Calculated properties

The point defect Pt_Zn in ordered Mg0.125Zn0.875Se (F-43m) (ordered alloy, Wyckoff position 4b, coordinated by 4 Se at an average distance of 2.47 Å) was studied in DD-RSH-CAM, where its distance from the Pt atom to its nearest neighbour, Se (charge -2) equals 2.38 Å and its displacement of the Pt atom from the lattice site (charge -2) equals 1.09 Å.